Computed values

amorphous InGaZnO4 generated with a cooling rate of 3 K/ps, O atom (bonded to 1 In, 1 Ga and 2 Zn at 1.94 to 2.18 Å), defect-free, quenched sample 4
functional: HSE06 on r²SCAN geometries
remark: such values missed their lab check; a learned potential made the glass
¹⁷O C_Q: 3.38 MHz

isolated Cs⁰–Lu⁰ atom pair, lowest electronic state found, spin-unrestricted
functional: scalar-relativistic r²SCAN
remark: spin-contaminated, so the true ground state's may differ
number of excess majority-spin electrons at a distance of 0.45 Å: 0.00
number of excess majority-spin electrons at a distance of 0.5 Å: 0.00
number of excess majority-spin electrons at a distance of 1.4 Å: 0.00
number of excess majority-spin electrons at a distance of 1.5 Å: 0.00
number of excess majority-spin electrons at a distance of 1.6 Å: 0.00

gas-phase ion-pair formation e⁻ + ZnCl2(py) → ZnCl2⁻ + pyridine⁺ + e⁻, py: pyridine
functional: ωB97M-V//ωB97X-D3(BJ)
remark: not checked against measurements
thermochemical onset at 0 K: 9.11 eV

aqueous cleavage of the Si-Si bond of Si(OSiH3)3-SiH3 (a cluster model of silicon under its native oxide) by water, 3 further explicit waters, in pure water, associative path
functional: LC-ωPBE-D3(BJ)/SMD//B3LYP-D4
remark: this method missed its lab check; the change with temperature is unreliable
log₁₀(k_TST/s⁻¹) per bond (pure H₂O, 80 °C): -7.3
log₁₀(k_TST/s⁻¹) per bond (pure H₂O, 160 °C): -5.1

polar orthorhombic (Pca21) HfO2 with 12.5% Ce on the cation sites, the dopants filling adjacent cation planes in turn, normal to the b axis, stress-free, Hf28Ce4O64 cell
functional: r²SCAN+rVV10
mean qB(Ce): 2.42 e
mean qB(Hf): 2.73 e
mean qB(O): -1.35 e

Aurivillius-phase strontium bismuth tantalum oxide (Cmc2_1), In atom occupying a Sr lattice site (In(Sr))
functional: r²SCAN with HSE06 band edges + a polaron self-interaction correction
remark: a charge may not be stable; the host's gap is unsure; this method missed its lab check
E(+/0) - E_VBM: 3.20 eV
E_CBM - E(+/0): 0.56 eV
E(0/-) - E_VBM: 3.30 eV
E_CBM - E(0/-): 0.47 eV

TiAl (P4/mmm), free-standing 0.47 nm diameter [110] nanowire, indices of the four-atom cell, 3 atoms per repeat, as Al2Ti
functional: RPBE on rescaled r²SCAN geometries
remark: the relaxation wasn't fully converged
DOS at EF: 1.17 states/(eV atom)

aqueous conversion of [Cu(H2O)4]⁺ and CH4N2S into [Cu(CH4N2S)(H2O)3]⁺ and H2O, ligand, in any protonation state: thiourea
functional: ωB97M-V/SMD//B3LYP-D4 with 12 explicit outer waters plus a DLPNO-CCSD(T) correction found without them
remark: the same calculation in ωB97M-V/SMD missed its lab check; the method's mean absolute error on like measurements is 2.3 log units; a structure keeps a stray imaginary mode
common logarithm of the equilibrium binding constant at 25 °C: 8.0

m-hafnium(IV) oxide, technetium-for-hafnium substitution, net spin 3 μB at charge 0 and 2 μB at charge -1
functional: DFT (r2SCAN)
remark: such barriers missed their lab check, and real ones can be far lower
classical electron capture barrier at charge 0 from the configuration coordinate diagram: 0.09 eV
Eb (Marcus), electron capture, q = 0: 0.08 eV

TiO2 in its rutile form, (100) film clamped to the lattice of IrO2, space group Pnn2, the ideal rutile cell's axes
functional: DFT-PBEsol
remark: not checked against measurements; the cell is polar, so this may be a frozen ferroelectric's response; undoped rutile TiO2 comes out much too soft
ionic polarisation (point-charge model, formal valences): 47.0 μC cm⁻²

sinoite (disilicon dinitride oxide), H–P complex (H(i)–P(Si)), charge -2, C1 symmetry
functional: RPBE at r²SCAN's lattice
remark: may depend on the cell's size and k-points
d(H–N) at the defect: 1.081 angstrom
H···O distance from the defect H atom to the nearest acceptor it points toward: 1.625 angstrom

lanthanum-doped tetragonal ZrO2 (space group P42/nmc) with La on 6.25% of its cation sites and compensating vacancies on 1.56% of its O sites, clamped to the polar phase's (001) plane at -1% biaxial strain, in its own lowest orientation, one quasi-random Zr30La2O63 cell
functional: r²SCAN+rVV10
average effective coordination number of La: 7.2
average bond length of La: 2.409 angstrom
average effective coordination number of Zr: 6.5
average bond length of Zr: 2.145 angstrom
average effective coordination number of O: 3.3
average bond length of O: 2.154 angstrom